DFT results

tantalum tungsten oxide TaWO4 [Cmmm, #65], (100)-oriented surface, 14.0 Å film
functional: PBEsol
DOS within ~0.2 eV of EF: 0.466 states/eV per atom